Calculated properties

r2SCAN meta-GGA run on AlPbO3 (space group P-31m) finished: effective mass of electrons = 0.14 m₀
revTPSS run on MgPt2Ti2 (space group Immm), lattice fixed to that of MgSc2Pt2 finished: net spin moment = 0.20 Bohr magnetons per atom
PET-OMat-S (machine-learned potential) run on Ag2CuSn (space group Imm2) finished: V/N = 17.9 Å³ per atom
DFT (PBEsol) run on MgLu2GeO6 (space group R3), -1.2% biaxial strain in the (0001) plane finished: V/N = 11.0 Å³ per atom
r2SCAN-L run on Co2HfSi2 (space group I4/mmm) finished: calculated band gap E_g = 0.00 eV
MACE-MPA-0 (machine-learned potential) run on Ga2HfTi3 (space group P-3m1) (remark: without LO-TO splitting) finished: ω_max(Γ) = 240 cm^-1
vdW-DF-cx run on fluorite-type platinum dialuminide (remark: without LO-TO splitting) finished: ω_max(Γ) = 298 cm^-1
HISS run on Zr2CuPdAl2 (space group C2/m) finished: net spin moment = 0.39 Bohr magnetons per atom